Calculated properties

* gaseous Si(iPr)Cl3, name: trichloro(isopropyl)silane: binary-encounter-Bethe (BEB) theory on Hartree-Fock orbitals with an ωB97M-V threshold (remark: this method missed its lab check) peak total electron-impact ionisation cross-section 19.1 Å²
* gaseous NHF2, name: difluoroamine: binary-encounter-Bethe (BEB) theory on G0W0 levels//ωB97X-D3(BJ) (remark: this method missed its lab check) peak total electron-impact ionisation cross-section 4.56 Å²
* gaseous Co2(CO)8, name: dicobalt octacarbonyl: binary-encounter-Bethe (BEB) theory on G0W0 levels//ωB97X-D3(BJ) (remark: not checked against measurements) peak total electron-impact ionisation cross-section 31.4 Å², incident electron energy at maximum ionization cross section 101 eV
* gaseous Hf(SiCl3)(NMe2)3, name: tris(dimethylamido)(trichlorosilyl)hafnium: binary-encounter-Bethe (BEB) theory on G0W0 levels//ωB97X-D3(BJ) (remark: not checked against measurements) peak total electron-impact ionisation cross-section 44.4 Å², incident electron energy at maximum ionization cross section 70 eV
* gaseous Zr(GeH3)(NMe2)3, name: tris(dimethylamido)(germyl)zirconium: binary-encounter-Bethe (BEB) theory on G0W0 levels//ωB97X-D3(BJ) (remark: not checked against measurements) peak total electron-impact ionisation cross-section 36.7 Å², incident electron energy at maximum ionization cross section 68 eV
* gaseous borazine: binary-encounter-Bethe (BEB) theory on G0W0 levels//ωB97X-D3(BJ) (remark: this method missed its lab check) peak total electron-impact ionisation cross-section 13.2 Å²
* gaseous Si2H6, name: disilane: binary-encounter-Bethe (BEB) theory on Hartree-Fock orbitals with an ωB97M-V threshold (remark: this method missed its lab check) peak total electron-impact ionisation cross-section 8.89 Å²
* gaseous AlEt, name: ethylaluminium: binary-encounter-Bethe (BEB) theory on Hartree-Fock orbitals with an ωB97M-V threshold (remark: this method missed its lab check) peak total electron-impact ionisation cross-section 9.78 Å²
* gaseous FeBr2, name: iron dibromide: binary-encounter-Bethe (BEB) theory on G0W0 levels//ωB97X-D3(BJ) (remark: not checked against measurements) peak total electron-impact ionisation cross-section 11.8 Å², incident electron energy at maximum ionization cross section 66 eV
* gaseous Si(tBu)Cl2, name: (tert-butyl)dichlorosilicon: binary-encounter-Bethe (BEB) theory on G0W0 levels//ωB97X-D3(BJ) (remark: this method missed its lab check) peak total electron-impact ionisation cross-section 21.7 Å²
* gaseous Zn(NCO)2, name: bis(isocyanato)zinc: binary-encounter-Bethe (BEB) theory on G0W0 levels//ωB97X-D3(BJ) (remark: this method missed its lab check) peak total electron-impact ionisation cross-section 11.7 Å²
* gaseous [ZnCl2]2, name: zinc dichloride dimer: binary-encounter-Bethe (BEB) theory on G0W0 levels//ωB97X-D3(BJ) (remark: this method missed its lab check) peak total electron-impact ionisation cross-section 17.8 Å²